Calculated properties

Q: What does DFT-PBEsol give for Ag2 O4 Si1 Zn1 [I-4]?
A: The median of the optical transition energies is 6.855 eV.

Q: What does r2SCAN-L give for tetragonal YNbO4 [I41/a] (+2% biaxial strain in the (001) plane)?
A: The median of the optical transition energies is 7.804 eV, the strain-induced change in total energy is 8.985 meV per atom and the mean in-plane stress (negative in compression) is 6.046 GPa.

Task: estimate the hybrid DFT (HSE06) result for LiAg2Cl3 [Fmmm].
Answer: median of the optical transition energies 9.867 eV

Task: estimate the DFT (r2SCAN) result for silver aluminum selenide [P-4m2].
Answer: median of the optical transition energies 5.892 eV

Task: estimate the HSE06+BSE result for Na1 S1 Se1 Y1 [R3m].
Answer: median of the optical transition energies 5.650 eV

Task: estimate the DFT (r2SCAN) result for Al2 As2 In3 Sb3 [Cm].
Answer: median of the optical transition energies 3.654 eV

Task: estimate the DFT (r2SCAN) result for F8 In1 Na5 [I-4] (remark: doubtful: differences from other cells or methods may come from unequal k-meshes, smearings or other settings).
Answer: median of the optical transition energies 15.13 eV

Q: What does mBEEF give for Ca1 Hf1 La2 O6 [P-6m2]?
A: The median of the optical transition energies is 8.789 eV.

Q: What does SCAN give for Ag2 Ba1 Ge1 S1 Se3 [Cm]?
A: The median of the optical transition energies is 5.115 eV.

Task: estimate the DFT (LDA) result for Bi1 Na2 S2 Sc1 Se2 [P2/m] (+1.5% (001) biaxial strain).
Answer: median of the optical transition energies 3.881 eV

Task: estimate the DFT (r2SCAN) result for Al1 In4 P4 Sb1 [Imm2] ((001) biaxial strain, ε∥ = +3%, ε⊥ = 0).
Answer: median of the optical transition energies 3.995 eV, strain-induced change in total energy 20.31 meV per atom and mean in-plane stress (negative in compression) 3.896 GPa

Task: estimate the DFT-PBEsol result for O10 P2 Ta1 V1 [P4mm] (at a pressure of 6 GPa).
Answer: median of the optical transition energies 5.903 eV

Task: estimate the rev-vdW-DF2 result for Hf3 Se8 Zr1 [R-3m].
Answer: median of the optical transition energies 2.397 eV

Task: estimate the DFT (r2SCAN) result for Al1 Po2 Tl1 [I4/mcm] (+3% (001) biaxial strain).
Answer: median of the optical transition energies 3.297 eV, strain-induced change in total energy 7.392 meV per atom and mean in-plane stress (negative in compression) 1.138 GPa

Q: What does DFT (r2SCAN) give for cubic perovskite potassium niobate (uniaxially strained by +1% along [001])?
A: The median of the optical transition energies is 5.445 eV, the strain-induced change in total energy is 1.412 meV per atom and the uniaxial tensile stress (negative in compression) is 3.782 GPa.

Q: What does DFT (r2SCAN) give for high-pressure clinoenstatite (magnesium metasilicate) (-1% (100) biaxial strain)?
A: The median of the optical transition energies is 13.81 eV, the strain-induced change in total energy is 2.004 meV per atom and the mean in-plane stress (negative in compression) is -2.836 GPa.

Task: estimate the MS1 result for scheelite lutetium orthovanadate (uniaxially strained by +3% along [110]).
Answer: median of the optical transition energies 6.752 eV

Q: What does DFT (LDA) give for Xe [Im-3m]?
A: The median of the optical transition energies is 9.540 eV.

Task: estimate the DFT-PBEsol result for La1 Nb1 O6 Pb2 [C2/m].
Answer: median of the optical transition energies 5.555 eV

Q: What does DFT-PBEsol give for Ga1 Li1 Pt1 Ti1 [F-43m]?
A: The median of the optical transition energies is 2.447 eV.

Q: What does DFT-PBEsol give for Hf2 O6 Pb1 Sr1 [Imm2] (-0.75% (100) biaxial strain)?
A: The median of the optical transition energies is 6.832 eV, the strain-induced change in total energy is 1.817 meV per atom and the mean in-plane stress (negative in compression) is -2.650 GPa.

Q: What does WC give for Ruddlesden-Popper Ba2ZrO4 [I4/mmm]?
A: The median of the optical transition energies is 7.994 eV.

Q: What does HSE06+BSE give for Ba1 F6 Se1 [C2] (in the BaSF6 lattice)?
A: The median of the optical transition energies is 9.478 eV.

Q: What does DFT (r2SCAN) give for Be1 S3 Te1 Zn3 [R3m] (Cm site ordering, fraction of unlike pairs = 50%)?
A: The median of the optical transition energies is 6.337 eV and the energy relative to the R3m ordering is 0.000 meV per atom.

Task: estimate the DFT-PBEsol result for Ca3MgZn2N2As2 [Pm] (on the lattice of Ca3CdZn2N2As2).
Answer: median of the optical transition energies 3.530 eV

Task: estimate the DFT-PBEsol result for copper aluminum disulfide [P6_3/mmc].
Answer: median of the optical transition energies 5.612 eV

Task: estimate the DFT (r2SCAN) result for Ag1 Cl6 Li1 Pb2 [R3].
Answer: median of the optical transition energies 7.388 eV

Q: What does r2SCAN+D3(BJ) give for Hf2 S4 Se2 Sn1 [P3m1] (+1.5% (0001) biaxial strain)?
A: The median of the optical transition energies is 5.086 eV, the strain-induced change in total energy is 5.116 meV per atom and the mean in-plane stress (negative in compression) is 2.348 GPa.

Task: estimate the DFT-PBEsol result for lanthanum fluoride [P6_3/mmc].
Answer: median of the optical transition energies 11.31 eV

Q: What does DFT (r2SCAN) give for germanium [P4_32_12] ((100) biaxial strain, ε∥ = +3%, ε⊥ = 0)?
A: The median of the optical transition energies is 2.296 eV, the strain-induced change in total energy is 16.31 meV per atom and the mean in-plane stress (negative in compression) is 4.160 GPa.

Q: What does DFT (r2SCAN) give for Tl6WO12 [R-3] (+4.5% shear strain between [11-20] and [0001])?
A: The median of the optical transition energies is 4.618 eV, the strain-induced change in total energy is 4.280 meV per atom and the shear stress is 2.221 GPa.

Task: estimate the SCAN result for Pt2 S3 Se5 Ti2 [Pm].
Answer: median of the optical transition energies 2.215 eV